Computed values

With transition-state theory on r²SCAN+rVV10, we obtain for the reaction [C2H5O]* + Ru(tmm)(CO)3 → [C2H5O]Ru(tmm)(CO)2* + CO (Ru(tmm)(CO)3 = tricarbonyl(trimethylenemethane)ruthenium) at a full inhibitor layer of ethanol (bound by EtOH → C2H5O* + ½ H2; 6.7 per nm²), less one molecule per cell, on bare W(110) slab (1.48 nm² slab cell, gas phase at 10 Pa) (remark: not checked against measurements; from a constrained structure, not a true saddle; the reference layer relaxed to a lower form; with estimated vibrations) a log10 of the first-order pre-exponential factor for reaction of the adsorbed species in s⁻¹ at 250 °C of 10.3 and a log10[k(250 °C)/s⁻¹] for the adsorbed precursor state reacting of -28.2. Calculations on the reaction O-[C5H15N2Si]* + HfCl4 → O-HfCl3* + [C5H15N2Si]Cl at a full inhibitor layer of tris(dimethylamino)(methyl)silane (bound by SiMe(NMe2)3 + H* → SiC5H15N2* + C2H7N; 1.4 per nm²) on non-crystalline SiO₂ with 4.1 surface OH groups per square nanometer (1.45 nm² slab cell, gas phase at 10 Pa) with transition-state theory on r²SCAN+rVV10 (remark: not checked against measurements; an unconfirmed saddle; one patch of a glass that a learned potential made; other bonds change too; the slab has a lower form; with estimated vibrations) yield a log10 of the first-order pre-exponential factor for reaction of the adsorbed species in s⁻¹ at 250 °C of 13.1 and a log10[k(250 °C)/s⁻¹] for the adsorbed precursor state reacting of -1.7. With transition-state theory on r²SCAN+rVV10, we obtain for the reaction N-H* + HfCl4 → N-HfCl3* + HCl at a full inhibitor layer of HCOOH (bound by HCOOH + NH2* → CHO2* + NH3; 4.3 per nm²), less one molecule per cell, on amorphous Si3N4 with 4.3 NH2 and 4.3 NH per nm² (1.16 nm² cell, gas at 10 Pa) (remark: not checked against measurements; its edge-sharing tetrahedra may be unusually reactive; one patch of a glass that a learned potential made; the slab has a lower form; with estimated vibrations) a log10 of the first-order pre-exponential factor for reaction of the adsorbed species in s⁻¹ at 250 °C of 13.1 and a log10[k(250 °C)/s⁻¹] for the adsorbed precursor state reacting of -1.8. With transition-state theory on r²SCAN+rVV10, we obtain for the reaction Mo(MeCp)(CO)2(NO) → Mo(MeCp)(CO)(NO)* + CO (Mo(MeCp)(CO)2(NO) = dicarbonyl(methylcyclopentadienyl)(nitrosyl)molybdenum) at a full inhibitor layer of aniline (bound by aniline + OH* → C6H6N* + H2O; 4.5 per nm²) on non-crystalline Al₂O₃ with 7.2 surface OH groups per square nanometer (1.11 nm² slab cell, gas phase at 10 Pa) (remark: not checked against measurements; a structure isn't fully relaxed; a surface atom is drawn up, over an unknown barrier; from a constrained structure, not a true saddle; one patch of a glass that a learned potential made; the slab has a lower form; with estimated vibrations) a log10 of the first-order pre-exponential factor for reaction of the adsorbed species in s⁻¹ at 250 °C of 11.3 and a log10[k(250 °C)/s⁻¹] for the adsorbed precursor state reacting of -48.3. With transition-state theory on r²SCAN+rVV10, we obtain for the reaction [C5H7O2]* + Ru(dmbd)(CO)3 → [C5H7O2]Ru(dmbd)(CO)2* + CO (Ru(dmbd)(CO)3 = tricarbonyl(2,3-dimethylbutadiene)ruthenium) at a full inhibitor layer of acetylacetone (enol) (bound by Hacac → C5H7O2* + ½ H2; 2.5 per nm²), less one molecule per cell, on bare Ru(0001) slab (1.57 nm² slab cell, gas phase at 10 Pa) (remark: not checked against measurements; from a constrained structure, not a true saddle; the products lie above the transition state; the top may be a constrained point on the way into the layer; with estimated vibrations) a log10 of the first-order pre-exponential factor for reaction of the adsorbed species in s⁻¹ at 250 °C of 13.5 and a log10[k(250 °C)/s⁻¹] for the adsorbed precursor state reacting of 7.5.